{"formula": "SrGeP2O8", "sg": "C2/m", "case": "+2.4% biaxial strain in the (001) plane, other dimensions held", "xc": "PBEsol", "calculated band gap [eV]": 3.88}
{"formula": "AlGaTe2", "sg": "Cm, monoclinic", "xc": "PBEsol0", "calculated band gap [eV]": 1.99}
{"formula": "GeSc2Se2Te2", "sg": "R-3m", "xc": "rSCAN", "calculated band gap [eV]": 0.00}
{"formula": "Fr2H4Ni", "sg": "I4/mmm, tetragonal", "case": "at 3 GPa", "xc": "r²SCAN", "calculated band gap [eV]": 1.23}
{"formula": "Co4GeHfZn2", "sg": "P4/mmm, tetragonal", "case": "on the lattice of HfRu4Zn2Ge", "xc": "vdW-DF2", "calculated band gap [eV]": 0.00}
{"formula": "Ag2AuPdSn6", "sg": "P2, monoclinic", "case": "+1.6% uniaxial strain along [100]", "xc": "HSE06", "calculated band gap [eV]": 0.00}
{"formula": "Fe2GeO4", "sg": "Fd-3m, cubic", "case": "-3% biaxial strain in the (111) plane, other dimensions held", "xc": "PBEsol", "calculated band gap [eV]": 0.00, "observed": "unstrained Fe2GeO4 (spinel, Fd-3m): optical gap = 2.3 eV (single crystal, approximate, optical absorption edge)"}
{"formula": "GaNbO4", "sg": "C2/m, monoclinic", "xc": "PBEsol", "calculated band gap [eV]": 3.58}
{"formula": "Cu2Ga2STe3", "sg": "P1", "case": "P1 order with 50% unlike pairs", "xc": "HSE06", "calculated band gap [eV]": 1.47}
{"formula": "Hf2Se4Te2Zr", "sg": "Cm, monoclinic", "case": "at 4 GPa", "xc": "rev-vdW-DF2", "calculated band gap [eV]": 0.00}
{"formula": "C3Ga6N2", "sg": "R-3m, rhombohedral", "xc": "PBEsol", "calculated band gap [eV]": 0.00}
{"formula": "FeO4Rb2", "sg": "Cmcm, orthorhombic", "case": "spins alternating (001) planes", "xc": "AM05", "calculated band gap [eV]": 1.03}